Simulation summary

Task: estimate the HSE06 on r2SCAN geometries result for a Ga atom (neighbours O at 1.83 and 1.89 Å; H at 1.56 Å; nearest metal Zn at 2.54 Å; 1.56 Å from the defect) with the most spin in its sphere at an O vacancy holding one H (charge 0; as H on metal; the missing O was bonded to 1 Ga and 2 Zn; nearest metals Ga at 1.6 Å, Zn at 1.7 Å, Zn at 2.3 Å, Ga at 3.2 Å and Ga at 3.4 Å) in amorphous gallium zinc oxide with an atomic Ga:Zn ratio of 1:1 (remark: not checked against measurements; a learned potential made the glass; this method's Ga and In couplings were 30 to 70% too small in two measured radicals; the isotropic part lacks core polarization; this form is never the stable one in HSE06).
Answer: isotropic ⁶⁹Ga hyperfine coupling 693 MHz, principal ⁶⁹Ga hyperfine value (smallest in size) 611 MHz, principal ⁶⁹Ga hyperfine value (middle in size) 615 MHz and principal ⁶⁹Ga hyperfine value (largest in size) 854 MHz

Q: What does LAK on r2SCAN geometries give for a Ga atom (neighbours O at 1.81, 1.82, 1.87 and 1.89 Å; nearest metal Ga at 3.02 Å; 5.18 Å from the defect) at an O vacancy holding one H (charge 0; as H on metal; the missing O was bonded to 3 Ga; nearest metals Ga at 1.8 Å, Ga at 1.9 Å, Ga at 2.8 Å, Ga at 2.9 Å and Zn at 3.4 Å) in amorphous gallium zinc oxide with an atomic Ga:Zn ratio of 5:1 (remark: not checked against measurements; a learned potential made the glass; the structure isn't a minimum in HSE06; the isotropic part lacks core polarization; this form is never the stable one in HSE06)?
A: The isotropic ⁶⁹Ga hyperfine coupling is 39.5 MHz, the principal ⁶⁹Ga hyperfine value (smallest in size) is 36.6 MHz, the principal ⁶⁹Ga hyperfine value (middle in size) is 37.1 MHz and the principal ⁶⁹Ga hyperfine value (largest in size) is 45.0 MHz.

Task: estimate the r²SCAN result for a Ga atom (neighbours O at 1.82, 1.85, 1.86 and 1.89 Å; nearest metal Ga at 3.09 Å; 4.36 Å from the defect) at an O vacancy (charge +1; the missing O was bonded to 3 Ga; nearest metals Ga at 1.8 Å, Ga at 2.2 Å, Ga at 2.2 Å, Ga at 2.7 Å and Ga at 3.4 Å) in amorphous indium gallium oxide with an atomic In:Ga ratio of 1:5 (remark: not checked against measurements; a learned potential made the glass; this method's Ga and In couplings were 30 to 70% too small in two measured radicals; the isotropic part lacks core polarization; this form is never the stable one in HSE06).
Answer: isotropic ⁶⁹Ga hyperfine coupling 103 MHz, principal ⁶⁹Ga hyperfine value (smallest in size) 99.0 MHz, principal ⁶⁹Ga hyperfine value (middle in size) 100 MHz and principal ⁶⁹Ga hyperfine value (largest in size) 109 MHz

Q: What does r²SCAN give for a Ga atom (neighbours O at 1.81, 1.83 and 1.88 Å; nearest metal Zn at 2.88 Å; 1.75 Å from the defect) with the most spin in its sphere at an O vacancy holding one H (charge 0; as H on metal; the missing O was bonded to 1 In, 1 Ga and 1 Zn; nearest metals Ga at 1.7 Å, In at 1.8 Å, Zn at 2.1 Å, Ga at 3.5 Å and Zn at 3.6 Å) in amorphous indium gallium zinc oxide with an atomic ratio of In:Ga:Zn = 1:4:1 (remark: not checked against measurements; a learned potential made the glass; it may ionize in a larger cell; this method's Ga and In couplings were 30 to 70% too small in two measured radicals; the isotropic part lacks core polarization; this form is never the stable one in HSE06)?
A: The isotropic ⁶⁹Ga hyperfine coupling is 1175 MHz, the principal ⁶⁹Ga hyperfine value (smallest in size) is 1124 MHz, the principal ⁶⁹Ga hyperfine value (middle in size) is 1126 MHz and the principal ⁶⁹Ga hyperfine value (largest in size) is 1276 MHz.

Q: What does r²SCAN give for a Ga atom (neighbours O at 1.86, 1.91, 1.93 and 2.16 Å; nearest metal Ga at 2.96 Å; 1.78 Å from the defect) with the most spin in its sphere at an O vacancy (charge +1; the missing O was bonded to 1 In, 2 Ga and 1 Zn; nearest metals Ga at 1.8 Å, Ga at 2.3 Å, In at 2.3 Å, Zn at 2.8 Å and Ga at 3.4 Å) in amorphous indium gallium zinc oxide with an atomic ratio of In:Ga:Zn = 2:3:1 (remark: not checked against measurements; a learned potential made the glass; this method's Ga and In couplings were 30 to 70% too small in two measured radicals; the isotropic part lacks core polarization; this form is never the stable one in HSE06)?
A: The isotropic ⁶⁹Ga hyperfine coupling is 1574 MHz, the principal ⁶⁹Ga hyperfine value (smallest in size) is 1514 MHz, the principal ⁶⁹Ga hyperfine value (middle in size) is 1515 MHz and the principal ⁶⁹Ga hyperfine value (largest in size) is 1693 MHz.

Task: estimate the HSE06 on r2SCAN geometries result for a Ga atom (neighbours O at 1.90, 1.92, 1.95 and 2.02 Å; nearest metal Ga at 2.69 Å; 1.82 Å from the defect) with the most spin in its sphere at an O vacancy holding one H (charge 0; as H on metal; the missing O was bonded to 3 Ga; nearest metals Ga at 1.8 Å, Ga at 2.0 Å, Ga at 2.1 Å, Ga at 3.2 Å and Ga at 3.4 Å) in amorphous form of Ga2O3 (remark: not checked against measurements; a learned potential made the glass; this method's Ga and In couplings were 30 to 70% too small in two measured radicals; the isotropic part lacks core polarization; this form is never the stable one in HSE06).
Answer: isotropic ⁶⁹Ga hyperfine coupling 2077 MHz, principal ⁶⁹Ga hyperfine value (smallest in size) 2009 MHz, principal ⁶⁹Ga hyperfine value (middle in size) 2012 MHz and principal ⁶⁹Ga hyperfine value (largest in size) 2208 MHz

Q: What does r²SCAN give for a Ga atom (neighbours O at 1.78, 1.89, 1.89 and 1.90 Å; nearest metal Zn at 2.79 Å; 4.5 Å from the defect) at an O vacancy holding one H (charge 0; as H on metal; the missing O was bonded to 5 Zn; nearest metals Zn at 2.0 Å, Zn at 2.2 Å, Zn at 2.2 Å, Zn at 2.4 Å and Zn at 2.4 Å) in amorphous gallium zinc oxide with an atomic Ga:Zn ratio of 1:5 (remark: not checked against measurements; a learned potential made the glass; it may ionize in a larger cell; this method's Ga and In couplings were 30 to 70% too small in two measured radicals; the isotropic part lacks core polarization; this form is never the stable one in HSE06)?
A: The isotropic ⁶⁹Ga hyperfine coupling is 161 MHz, the principal ⁶⁹Ga hyperfine value (smallest in size) is 157 MHz, the principal ⁶⁹Ga hyperfine value (middle in size) is 157 MHz and the principal ⁶⁹Ga hyperfine value (largest in size) is 169 MHz.

Q: What does HSE06 on r2SCAN geometries give for a Ga atom (neighbours O at 1.81, 1.82 and 1.90 Å; nearest metal Zn at 2.78 Å; 1.78 Å from the defect) with the most spin in its sphere at an O vacancy (charge +1; the missing O was bonded to 1 In, 2 Ga and 1 Zn; nearest metals Ga at 1.8 Å, In at 1.9 Å, Ga at 2.1 Å, Zn at 2.5 Å and Zn at 3.5 Å) in amorphous In-Ga-Zn oxide (In:Ga:Zn = 1:2:1) (remark: not checked against measurements; a learned potential made the glass; this method's Ga and In couplings were 30 to 70% too small in two measured radicals; the isotropic part lacks core polarization; this form is never the stable one in HSE06)?
A: The isotropic ⁶⁹Ga hyperfine coupling is 965 MHz, the principal ⁶⁹Ga hyperfine value (smallest in size) is 898 MHz, the principal ⁶⁹Ga hyperfine value (middle in size) is 904 MHz and the principal ⁶⁹Ga hyperfine value (largest in size) is 1093 MHz.

Task: estimate the r²SCAN result for a Ga atom (neighbours O at 1.84, 1.85, 1.87 and 1.88 Å; nearest metal Ga at 3.07 Å; 3.31 Å from the defect) at an O vacancy (charge +1; the missing O was bonded to 2 In and 1 Ga; nearest metals In at 1.1 Å, In at 2.4 Å, Ga at 2.9 Å, Ga at 3.3 Å and Zn at 3.7 Å) in a-InGaZnO4 (cooling rate 270 K/ps) (remark: not checked against measurements; a learned potential made the glass; the structure isn't a minimum in HSE06; this method's Ga and In couplings were 30 to 70% too small in two measured radicals; the isotropic part lacks core polarization; this form is never the stable one in HSE06).
Answer: isotropic ⁶⁹Ga hyperfine coupling 48.0 MHz, principal ⁶⁹Ga hyperfine value (smallest in size) 46.7 MHz, principal ⁶⁹Ga hyperfine value (middle in size) 47.7 MHz and principal ⁶⁹Ga hyperfine value (largest in size) 49.7 MHz

Q: What does HSE06 on r2SCAN geometries give for a Ga atom (neighbours O at 1.79, 1.82 and 1.83 Å; nearest metal Ga at 2.87 Å; 2.15 Å from the defect) at an O vacancy holding one H (charge 0; as H on metal; the missing O was bonded to 2 Ga and 1 Zn; nearest metals Zn at 1.6 Å, Ga at 1.9 Å, Ga at 2.2 Å, Zn at 3.3 Å and Zn at 3.6 Å) in amorphous gallium zinc oxide with an atomic Ga:Zn ratio of 2:1 (remark: not checked against measurements; a learned potential made the glass; this method's Ga and In couplings were 30 to 70% too small in two measured radicals; the isotropic part lacks core polarization; this form is never the stable one in HSE06)?
A: The isotropic ⁶⁹Ga hyperfine coupling is 357 MHz, the principal ⁶⁹Ga hyperfine value (smallest in size) is 307 MHz, the principal ⁶⁹Ga hyperfine value (middle in size) is 312 MHz and the principal ⁶⁹Ga hyperfine value (largest in size) is 451 MHz.

Q: What does HSE06 on r2SCAN geometries give for a Ga atom (neighbours O at 1.83, 1.85, 1.86 and 1.90 Å; nearest metal Zn at 2.90 Å; 4.49 Å from the defect) at an O vacancy (charge +1; the missing O was bonded to 2 In, 1 Ga and 1 Zn; nearest metals In at 2.1 Å, Zn at 2.2 Å, In at 2.4 Å, Ga at 3.0 Å and Zn at 3.1 Å) in amorphous indium gallium zinc oxide with an atomic ratio of In:Ga:Zn = 1:3:2 (remark: not checked against measurements; a learned potential made the glass; this method's Ga and In couplings were 30 to 70% too small in two measured radicals; the isotropic part lacks core polarization; this form is never the stable one in HSE06)?
A: The isotropic ⁶⁹Ga hyperfine coupling is 90.0 MHz, the principal ⁶⁹Ga hyperfine value (smallest in size) is 87.0 MHz, the principal ⁶⁹Ga hyperfine value (middle in size) is 87.0 MHz and the principal ⁶⁹Ga hyperfine value (largest in size) is 97.0 MHz.

Task: estimate the HSE06 on r2SCAN geometries result for a Ga atom (neighbours O at 1.84, 1.90 and 1.94 Å; nearest metal Zn at 2.76 Å; 1.66 Å from the defect) with the most spin in its sphere at an O vacancy (charge +1; the missing O was bonded to 1 Ga and 3 Zn; nearest metals Ga at 1.7 Å, Zn at 1.7 Å, Zn at 2.2 Å, Zn at 2.6 Å and Zn at 2.9 Å) in amorphous indium gallium zinc oxide with an atomic ratio of In:Ga:Zn = 1:1:4 (remark: not checked against measurements; a learned potential made the glass; this method's Ga and In couplings were 30 to 70% too small in two measured radicals; the isotropic part lacks core polarization; this form is never the stable one in HSE06).
Answer: isotropic ⁶⁹Ga hyperfine coupling 2468 MHz, principal ⁶⁹Ga hyperfine value (smallest in size) 2385 MHz, principal ⁶⁹Ga hyperfine value (middle in size) 2387 MHz and principal ⁶⁹Ga hyperfine value (largest in size) 2631 MHz

Q: What does r²SCAN give for a Ga atom (neighbours O at 1.81, 1.81 and 1.89 Å; nearest metal Zn at 2.68 Å; 1.83 Å from the defect) with the most spin in its sphere at an O vacancy (charge +1; the missing O was bonded to 2 Ga and 2 Zn; nearest metals Ga at 1.8 Å, Zn at 2.2 Å, Zn at 2.4 Å, Ga at 3.0 Å and Zn at 3.1 Å) in amorphous In-Ga-Zn oxide (In:Ga:Zn = 1:3:6) (remark: not checked against measurements; a learned potential made the glass; it may ionize in a larger cell; this method's Ga and In couplings were 30 to 70% too small in two measured radicals; the isotropic part lacks core polarization; this form is never the stable one in HSE06)?
A: The isotropic ⁶⁹Ga hyperfine coupling is 1729 MHz, the principal ⁶⁹Ga hyperfine value (smallest in size) is 1662 MHz, the principal ⁶⁹Ga hyperfine value (middle in size) is 1666 MHz and the principal ⁶⁹Ga hyperfine value (largest in size) is 1859 MHz.

Q: What does HSE06 on r2SCAN geometries give for a Ga atom (neighbours O at 1.85, 1.85 and 1.86 Å; nearest metal Ga at 3.10 Å; 1.73 Å from the defect) with the most spin in its sphere at an O vacancy (charge +1; the missing O was bonded to 1 In, 1 Ga and 2 Zn; nearest metals Ga at 1.7 Å, Zn at 2.2 Å, In at 2.4 Å, Zn at 2.9 Å and Ga at 3.2 Å) in amorphous In-Ga-Zn oxide (In:Ga:Zn = 1:1:2) (remark: not checked against measurements; a learned potential made the glass; this method's Ga and In couplings were 30 to 70% too small in two measured radicals; the isotropic part lacks core polarization; this form is never the stable one in HSE06)?
A: The isotropic ⁶⁹Ga hyperfine coupling is 1589 MHz, the principal ⁶⁹Ga hyperfine value (smallest in size) is 1519 MHz, the principal ⁶⁹Ga hyperfine value (middle in size) is 1520 MHz and the principal ⁶⁹Ga hyperfine value (largest in size) is 1728 MHz.